First-principles data

Task: estimate the r2SCAN+rVV10 result for the ligand transfer F* + SOCl2 → Cl* + SOFCl, which hands Cl to a top Hf atom (originally bonded to 5 F and 1 O) on amorphous HfO2 with 6.7 F per nm² (1.19 nm² cell) (remark: one patch of a glass that a learned potential made; the surface is metastable, as it has a lower form).
Answer: Bader charge of the reacting Hf atom at the transition state 2.79 e, Bader charge of the reacting F atom at the transition state -0.71 e, Bader charge of the reacting S atom at the transition state 1.86 e and Bader charge of the reacting Cl atom at the transition state -0.48 e

Q: What does r2SCAN+rVV10 give for the reaction O-Hf(OMe)3* + H2O → O-Hf(OH)(OMe)2* + MeOH (co-reactant's ligand exchange; following O-H* + Hf(OMe)4 → O-Hf(OMe)3* + MeOH; the grafted Hf is bonded to one O and one OH of the surface) on α-cristobalite SiO2(101) with 4.9 single silanols per nm² (1.63 nm² cell)?
A: The Bader charge of the reacting Hf atom at the transition state is 2.71 e and the Bader charge of the reacting H atom at the transition state is 0.62 e.